Simulation summary

## Si2 Zr1 (Cmcm), S diffusing interstitially, at rest S takes a site of Si and pushes that atom out, at the highest saddle for diffusion within the (010) plane, S next to 4 Si and 3 Zr, host Si displaced off the lattice sites
DFT (r2SCAN) results
QTAIM atomic charge q(S): -1.17 e
Bader atomic volume of sulfur: 19.1 Å³

## monoclinic HfO2, nearest-neighbor S_{O}–Lu_{Hf} pair, charge +3, on the O site with 3 Hf at 2.04 to 2.14 Å, atom: S with 2 O at 1.58 to 1.61 Å, 3 Hf at 2.44 to 3.08 Å and 1 Lu at 2.79 Å, part of the defect
DFT (r2SCAN) results
ground-state Bader charge of S: 1.14 e

## 2H-MoS2, Nb_{Mo}, 2H polytype, at the measured lattice, charge -1
DFT (r2SCAN) results
mean Bader charge on 6 S atoms at 2.4 Å from the defect centre: -0.71 e
mean Bader charge on 6 Mo atoms at 3.2 Å from the defect centre: 1.22 e
mean Bader charge on 3 S atoms at 4.0 Å from the defect centre: -0.64 e

## C1 W1 (P-6m2), S_{i}, most stable site, S takes a site of C and pushes that atom out, S next to 6 W and 9 C, host C displaced off the lattice sites
DFT (r2SCAN) results
QTAIM atomic charge q(S): -1.05 e
Bader atomic volume of sulfur: 12.8 Å³

## clean (-111)-oriented monoclinic ZrO2 surface, S atom (bonded to H and C, and to Zr of the surface; donating an H bond to O) of intact adsorbed MeSH, coverage 0.75 per nm²
r2SCAN on r2SCAN+rVV10 geometries results
remark: at best metastable, as a reacted form is lower
ground-state Bader charge of S: -0.16 e
S Bader charge (core-hole state, incl. hole charge): -0.12 e
gain in QTAIM electron population of the adsorbate due to the core hole (exaggerates the charge transfer): 0.24

## Si1 Ti1 (Pnma), sulfur trapped by the titanium vacancy, S next to 1 Si and 4 Ti, host Si displaced off the lattice sites
DFT (r2SCAN) results
QTAIM atomic charge q(S): -1.32 e
Bader atomic volume of sulfur: 19.2 Å³

## Ru(0001) surface with a 1/4 ML p(2×2) oxygen adlayer in hcp hollow sites, S atom (bonded to 4 F, and to 2 Ru of the surface) of intact adsorbed SF4, coverage 0.99 per nm²
r2SCAN on r2SCAN+rVV10 geometries results
remark: at best metastable, as a reacted form is lower; a bond of the surface opens
ground-state Bader charge of S: 1.86 e
S Bader charge (core-hole state, incl. hole charge): 1.28 e
gain in QTAIM electron population of the adsorbate due to the core hole (exaggerates the charge transfer): 1.01

## ScAl (Pm-3m), S trapped at a vacancy of Al, S next to 1 Al and 4 Sc
DFT (r2SCAN) results
QTAIM atomic charge q(S): -1.73 e
Bader atomic volume of sulfur: 23.4 Å³